Calculated properties

ruthenium monoaluminide (1 1 0) [#221] / r2SCAN+rVV10//rev-vdW-DF2 (remark: not checked against measurements) / E_surf 2.7 J/m²
Pca2_1 Hf0.5Zr0.5O2 (100) slab in vacuum (8 cation layers), polar direction c, Hf/Zr/Hf/Zr plane sequence, each surface loses 2 O per 26 Å² cell and gains 2 F per O lost / PBEsol on r2SCAN+rVV10 geometries (remark: not checked against measurements) / E_surf (mean of both faces, relative to the crystal and free HF and H2O at 0 K) -1.0 J/m² / total energy referenced to the monoclinic (P21/c) bulk crystal and isolated HF and H2O at T = 0 K -148.9 meV per cation / parent-crystal ΔE vs. bulk monoclinic (P21/c) 55.2 meV per cation / substitution energy per O replaced with 2 F, relative to the clean slab, with HF as reactant and H2O as by-product (negative if exothermic) -2.050 eV / vacuum level difference between the polar faces (positive minus negative) -0.16 eV
isolated slab with 8 metal-atom layers built from bulk P42/nmc HfO2 in the (112) orientation, indices w.r.t. 3.6×3.6×5.2 Å cell, O swapped for 2 F on both sides, 1× per side per 36 Å² / one-shot HSE06 on r2SCAN+rVV10 orbitals and geometries (remark: not checked against measurements; it may have no barrier to the lower form; only metastable) / E_surf (mean of both faces, relative to the crystal and free HF and H2O at 0 K) 0.2 J/m² / total energy referenced to the monoclinic (P21/c) bulk crystal and isolated HF and H2O at T = 0 K 208.8 meV per cation / substitution energy per O replaced with 2 F, relative to the clean slab, with HF as reactant and H2O as by-product (negative if exothermic) -3.416 eV / IP − IP_bare (each from the bulk valence band edge and averaged over both faces) 2.86 eV
a free-standing (100) film of 6 cation layers cut from monoclinic (P21/c) ZrO2, 2×1 cell, bare / r2SCAN on r2SCAN+rVV10 geometries (remark: not checked against measurements) / E_surf (mean of both faces) 1.7 J/m² / E_rel (reference: bulk monoclinic P21/c) 498.7 meV per cation / magnitude of the vacuum-level offset between the two faces 0.00 eV
free-standing slab model of the anatase (I41/amd) TiO2 (001) surface containing 6 cation layers, 2×2 supercell, 3 H2O adsorbed on each surface per 57 Å² cell / r2SCAN+rVV10 (remark: this method missed its lab check) / E_surf (mean of both faces, relative to the crystal and free H2O at 0 K) 0.2 J/m² / average adsorption energy E_ads per H2O molecule, referenced to the clean slab (negative if favourable) -1.334 eV
a free-standing (100) film of 4 cation layers cut from body-centred tetragonal (P42/mnm) AlN, indexed on a 5.3 × 5.3 × 3.1 Å cell, bare / HSE06 on r2SCAN+rVV10 geometries (remark: not checked against measurements) / E_surf (mean of both faces) 1.7 J/m² / energy difference ΔE relative to the bulk P63mc wurtzite polymorph 488.9 meV per cation / energy of the crystal that it was cut from relative to the bulk wurtzite (P63mc) phase 66.8 meV per cation / magnitude of the vacuum-level offset between the two faces 0.00 eV
unsupported monoclinic θ-Al2O3(100) film (C2/m, 6 cation layers), indices based on a 11.8 × 2.9 × 5.6 Å unit cell, 2×1 supercell, coverage of 2 HCl per 33 Å² on each side / one-shot HSE06 on r2SCAN+rVV10 orbitals and geometries (remark: not checked against measurements) / E_surf (mean of both faces, relative to the crystal and free HCl at 0 K) 0.4 J/m² / E − E(bulk R-3c corundum + free HCl) at 0 K 104.7 meV per cation / energy of the crystal that it was cut from relative to the bulk α (corundum, R-3c) phase 45.1 meV per cation / average adsorption energy E_ads per HCl molecule, referenced to the clean slab (negative if favourable) -0.330 eV